DFT results

atomic P overlayer on the Si-terminated (112) plane of MoSi2 with tetragonal crystal structure, supercell area of 1.24 nm²; r²SCAN+rVV10//rev-vdW-DF2 (remark: not checked against measurements; the surface itself rearranges; lies above a mixture of thinner and denser layers in rev-vdW-DF2); mean formation energy per adsorbate at 9.7 per nm², against PH3(g) and H2(g): -0.56 eV
lone rhodium adatom at a B step on Rh(111) whose edge has nickel in every second site; r²SCAN+rVV10 (remark: this method missed its lab check on barriers; functionals disagree on its spin; the slab's magnetism may be an artefact; the added element's arrangement is assumed); upper-terrace surface diffusion activation energy, hop mechanism: 0.205 eV; E_a for hopping along the step foot: 0.562 eV; E_a for step descent by hopping (initial state at the upper step edge): 0.708 eV; Ehrlich–Schwoebel barrier for hopping (step-descent saddle energy minus terrace saddle energy): 0.475 eV; downhill exchange barrier at the step, from the upper edge: 0.097 eV; Ehrlich-Schwoebel (ES) barrier, exchange mechanism, as descent saddle minus terrace saddle: -0.136 eV
aqueous Si(NH2)3-NHCH3 + HF2⁻ reaction (Si–N cleavage, SiCN cluster model), 3 added explicit waters, c(etchant) = 1 mol/L, along the associative path; ωB97M-V/C-PCM//B3LYP-D4 (remark: this method missed its lab check); Gibbs free energy of the reactant complex relative to the separated reactants at 25 °C: 29.5 kJ/mol; free energy of the Si–F bond-forming transition state TS1 relative to the isolated reactants at 25 °C: 46.2 kJ/mol; Gibbs free energy of the intermediate (adduct) relative to the separated reactants at 25 °C: -13.2 kJ/mol; Gibbs energy of the Si–N cleavage transition state (TS2) at 25 °C measured from the reactants at infinite separation: 5.7 kJ/mol; product-complex free energy at 25 °C, referenced to the free reactants: -40.0 kJ/mol
beta-zirconium monosilicide, (111) single crystal, in-plane transport perpendicular to [1-10], fully diffuse surface scattering (p = 0); r²SCAN + a Boltzmann size-effect model (remark: not checked against measurements; its bulk resistivity comes from a calculation that missed its lab check); thin-film resistivity at 295 K and 5 nm thickness: 29.5 micro-ohm cm; thin-film resistivity at 295 K and 10 nm thickness: 21.6 micro-ohm cm; thin-film resistivity at 295 K and 20 nm thickness: 17.2 micro-ohm cm
h-BN-like GaN with 33.3% Er substitution on the cation sublattice, layers constrained to be planar, zero pressure, one Ga32Er16N48 SQS; DFT-LDA (remark: not checked against measurements); cell parameter a: 3.500 Å; lattice constant c: 4.688 Å
gas-phase dissociation TaF5(PMe3) → TaF5 + PMe3; PBE0-D3(BJ)//ωB97X-D3(BJ) (remark: not checked against measurements); bond cleavage energy at 0 K: 1.29 eV
amorphous HfO2 with 6.7 OH groups/nm², C atom (bonded to 2 O and C) of intact adsorbed EtCOOH, surface coverage 0.84 nm⁻²; PBEsol ΔSCF on r²SCAN+rVV10 geometries (remark: its lab check passed, but had no case like this; one small patch, and a learned potential made the glass; less sure, as electrons probably drifted into a level that the hole pulls down); binding energy E_b of the carbon 1s level with respect to the vacuum level of the surface without adsorbates (calibrated to one measured line): 293.59 eV
gaseous butanethiol (BuSH), C atom (bonded to 2 H and 2 C; the higher in binding energy of 2 such), gas phase, single molecule; r²SCAN+rVV10; C–H bond length: 1.10 Å; shortest C–C bond: 1.52 Å; d_max(C–C): 1.53 Å
wurtzite GaN co-doped with Ca (16.7% of cation sites) and Ti (16.7% of cation sites), (0001) layer biaxially strained by -2%, one Ga32Ca8Ti8N48 quasirandom cell, no configurational averaging; r2SCAN meta-GGA (remark: not checked against measurements); cell parameter a: 3.240 Å; lattice constant c: 5.351 Å
the reaction SiBr2* → SiBr* + Br* on Si-terminated tetragonal WSi2(112); r²SCAN+rVV10//rev-vdW-DF2 (remark: the same calculation in rev-vdW-DF2 missed its lab check); E_TS − E_IS, with the adsorbed reactant as initial state: 0.22 eV; saddle-point energy with respect to the gaseous reactant: -2.46 eV
self-trapped holes (a peroxide at charge +2) in amorphous In-Ga oxide (In:Ga = 1:1), mean over sites at the top of the valence band; HISS (remark: a learned potential made the glass; not checked against measurements, and a related check on crystals missed); E_c − ε(0/2+): 2.08 eV; ε(0/2+) − E_v: 1.54 eV
the gas-phase dissociative ionization e⁻ + SiMe2(SMe) → SiMe2⁺ + SMe + 2 e⁻; PBE0-D3(BJ)//ωB97X-D3(BJ) (remark: not checked against measurements); minimum energy thermochemically required for the reaction at 0 K: 10.43 eV
S-substitutional Bi in freestanding ML 1T-SnS2; rev-vdW-DF2 (remark: not checked against measurements); formation energy of the neutral defect relative to solid Bi and α-S: 2.08 eV
breakup of surface-bound SiH2Cl2 into surface-bound SiHCl2 and H fragments on (021)-oriented, Si-terminated C49 TiSi2 (crystal axes chosen so that a < c < b); r²SCAN+rVV10//rev-vdW-DF2 (remark: not checked against measurements); reaction energy with each species adsorbed separately: -1.17 eV
180° polarization domain wall on (10-10) in wurtzite-structure Al0.500Sc0.250Y0.250N, zigzag IDB* wall, 1 random configuration, cell size 216 sites; r²SCAN+rVV10; unit-cell parameter a in the single-domain state: 3.412 Å; single-domain lattice constant c: 5.106 Å
the hcp Ru(0001) / 7 S atoms per nm² / hcp Ru(0001) junction, listed from the bottom up, close-packed rows parallel; LAK + Landauer transport (remark: the same calculation in r2SCAN missed its lab check on sharp joins of pure metals; an idealized interface; a lower structure may exist); specific resistance: 0.782 fΩ m²; mean electron reflection probability: 57.2 %; Landauer conductance per unit area: 0.7313 ×10¹⁵ S/m²
hydroxylated α-cristobalite SiO2(101) (single silanols, 4.9 OH/nm²), band of the torsion of OH bonded to Si (one mode per cell) at the reacting site after the step O-HfCl3* + NH3 → O-HfCl2(NH2)* + HCl (earlier: HfCl4 binds at O-H and loses Cl as HCl), 1.6 nm² surface cell; DFT (PBEsol) (remark: not checked against measurements; the product may have lower forms; rough, from few k-points); per-cell infrared absorption intensity summed over x and y in the surface plane: 130 km/mol
amorphous Al2O3 with 7.2 F/nm², ligand transfer F* + SnCl4 → Cl* + SnFCl3, which hands Cl to a top Al atom (originally bonded to 2 O and 2 F), 1.11 nm² supercell; r²SCAN+rVV10 (remark: this method missed its lab check on barriers; a higher saddle may lie on the way; a lower path may exist; one patch of a glass that a learned potential made; the surface is metastable, as it has a lower form); activation energy from the adsorbed state: 0.66 eV; transition state energy with respect to the separated reactants: -0.08 eV; E_a,rev (from the adsorbed products): 0.59 eV; overall energy barrier, desorption included (largest energy rise from any state to any later state): 1.30 eV
Si(111) capped by a monolayer of H, one on each topmost Si, etch step H2O2(g) → H2O (near the surface, with no covalent bond to it) + O (on its neighbour Si and the site's own Si), with the surface's Si-Si (the named bond) parted (the first reaction of H2O2 near the Si-Si back bond of (*Si)2Si(OH)2; once the site has reacted with 1 H2O), 1.15 nm² supercell; r²SCAN+rVV10; r‡(O-O), bond cleaved in the reaction: 1.61 Å; lower bound for the TS imaginary mode (magnitude): 358 cm-1
Si atom occupying an W site in amorphous WN, site average; r2SCAN meta-GGA (remark: a learned potential made the glass); Bader charge on the Si atom: 2.09 e; atomic volume of Si from Bader analysis: 7.6 Å^3; m_Si: 0.0 μB; shortest interatomic distance from Si: 1.76 Å
wurtzite-type GaN with scandium substituted on 16.7% of the cation sites, ε = +3% (biaxial), (0001) film, Ga40Sc8N48 SQS supercell, collective wurtzite-to-wurtzite inversion via the layered-hexagonal geometry; r²SCAN+rVV10 (remark: not checked against measurements); polarization reversal barrier: 300.0 meV per formula unit; energy difference between the reversed and initial states at fixed dopant positions: 0.0 meV per formula unit
clean (100)-oriented TiN surface, reaction [C5H4N]* + Ru(dmbd)(CO)3 → [C5H4N]Ru(dmbd)(CO)2* + CO (Ru(dmbd)(CO)3 = tricarbonyl(2,3-dimethylbutadiene)ruthenium) at a full inhibitor layer of pyridine (bound by pyridine → C5H4N* + ½ H2; 4.5 per nm²), less one molecule per cell,, 1.78 nm² slab cell, gas phase at 10 Pa; transition-state theory on optB88-vdW//r²SCAN+rVV10 (remark: not checked against measurements; from a constrained structure, not a true saddle; its electronic state is in doubt; with estimated vibrations); lg(k/s⁻¹) for the reaction starting from the adsorbed state, 250 °C: -27.2
F⁻ + CHF2CH dissociation channel of the weakly bound gas-phase adduct CHF2CHF⁻, parent molecule: 1,2,2-trifluoroethyl radical; ωB97M-V//ωB97X-D3(BJ) (remark: not checked against measurements); dissociation energy at 0 K: 3.76 eV
amorphous Ta2O5 with 4.7 OH per nm², reaction O-H* + HfCp2Cl2 → O-Hf(C5H5)Cl2* + CpH (HfCp2Cl2 = dichlorobis(cyclopentadienyl)hafnium), 1.27 nm² cell, gas at 10 Pa; transition-state theory on ωB97M-V//r²SCAN+rVV10 (remark: r2SCAN+rVV10 missed its lab check on sticking probabilities; one patch of a glass that a learned potential made; the slab has a lower form; with estimated vibrations); lg(k/s⁻¹) for the reaction starting from the adsorbed state, 250 °C: -1.6